Computed values

Task: estimate the MACE-MPA-0+D3(BJ) (machine-learned potential) result for CsO2Sb (space group No. 15) (remark: doubtful: it relaxed to a cell whose proportions differ from the given one's by over 8%).
Answer: heat of formation -1.71 eV per atom